Calculated properties

RuH(PF₃)₂(ads) → Ru(PF₃)₂(ads) + H(ads) on RuAl(110) with mixed Al/Ru termination; rev-vdW-DF2 (remark: the saddle has no imaginary mode on a rigid slab); Ru-H distance in the transition state (breaking bond): 1.84 Å; net Bader charge on the adsorbate in the transition state: -1.01 e; zero-point correction to the forward barrier: -0.05 eV